| Formula | Symmetry | System | Functional | Result |
|---|---|---|---|---|
| Be2Zn3S4Se | R3m, #160 | ε = +2.4% along [11-20], all other strain components zero | GGA-PBEsol | direction-averaged hole mass mh (harmonic mean) 0.488 m_0; energy difference ΔE with respect to the unstrained lattice 3.900 meV/atom; uniaxial stress σ (positive in tension) 3.067 GPa |
| SnGe3SSe3 | Pm, #6 | - | rev-vdW-DF2 | direction-averaged hole mass mh (harmonic mean) 0.303 m_0 |
| Rb2SeCl3I3 | R3m, #160 | under 6 GPa pressure | PBE+D3(BJ) | direction-averaged hole mass mh (harmonic mean) 0.766 m_0 |
| Pb2SnZrO6 | P4/mmm, #123 | - | WC | direction-averaged hole mass mh (harmonic mean) 1.628 m_0 |